{"compound": "Mg3Zr2Pt2", "space_group": "R-3m", "method": "DFT-r2SCAN", "remark": "metallic, and in good metals electrons carry most of the heat", "K/G": 2.73, "longitudinal acoustic velocity [km s⁻¹]": 4.38, "vt [km s⁻¹]": 2.17, "Debye sound velocity vD [km s⁻¹]": 2.44, "Debye temperature (ΘD) [K]": 269, "theoretical minimum κL [W m⁻¹ K⁻¹]": 0.66}